Calculated properties

crystal & symmetry & system & functional & remark & surface energy [J/m²] \\
\hline
(210) Al₃Zn surface & Pm3̄m & - & r2SCAN & - & 1.01 \\
(010) N₅ScTi₄ surface & Immm & - & r2SCAN & - & 1.45 \\
(112̄1) B₃BeZr₂ surface & P6/mmm & - & r2SCAN & - & 3.03 \\
(332) AgAuK₄ surface & I422 & - & PBEsol & - & 0.10 \\
(203̄) Li₂N₇Ti₅ surface & C2/m & - & r2SCAN & - & 1.25 \\
(101̄1) Al₆Co₂Ga₃Sr surface & P6/mmm & non-spin-polarized & r2SCAN & - & 1.31 \\
(221) AgIn surface & Pm3̄m & - & r2SCAN+rVV10 & perhaps lowered by a distortion & 0.54 \\
(100) barium orthotellurate surface & P2₁/c & - & r2SCAN & - & 0.88 \\